Calculated properties

PW91 predicts that Cl$_3$Cs$_2$I$_3$Ir (R3m, No. 160) has a N(E) within ~0.2 eV of E$_F$ of 0.803 states/eV per atom, a spin polarisation of the electronic states near the Fermi level of -80.09 % and a largest local magnetic moment (spin contribution) of 0.576 μ_B.
PBE gives Al$_2$CuRh$_2$ (P3m1, No. 156) a N(E) within ~0.2 eV of E$_F$ of 0.371 states/eV per atom.
rSCAN predicts that B$_2$GeNi$_2$Y (I4/mmm, No. 139) has a N(E) within ~0.2 eV of E$_F$ of 0.316 states/eV per atom.
LDA predicts that AsGaIn$_4$Sb$_4$ (R$\bar{3}$m, No. 166) (at 1 gigapascals) has a N(E) within ~0.2 eV of E$_F$ of 0.564 states/eV per atom.
r2SCAN predicts that Hf$_2$N$_5$Ti$_3$ (Immm, No. 71) (biaxial ε$_∥$ = +0.8%, (001) plane) has a N(E) within ~0.2 eV of E$_F$ of 0.383 states/eV per atom, a strain-induced change in total energy of 2.324 meV atom⁻¹ and a mean in-plane normal stress in the tension-positive convention of 4.380 GPa.
PBEsol predicts that B$_2$C$_2$Cd$_3$Ge$_3$ (P$\bar{6}$m2, No. 187) has a N(E) within ~0.2 eV of E$_F$ of 0.328 states/eV per atom.
r2SCAN+rVV10 predicts that NbO$_6$Pb$_2$Zr (Fm$\bar{3}$m, No. 225) (+1% uniaxial deformation along [110]) has a N(E) within ~0.2 eV of E$_F$ of 0.380 states/eV per atom, a strain-induced change in total energy of 0.359 meV atom⁻¹ and a uniaxial stress (tension positive) of 0.802 GPa.
rSCAN predicts that barium iron niobate (Amm2, No. 38) has a N(E) within ~0.2 eV of E$_F$ of 0.140 states/eV per atom, a spin polarisation of the electronic states near the Fermi level of -65.72 % and a largest local magnetic moment (spin contribution) of 3.977 μ_B.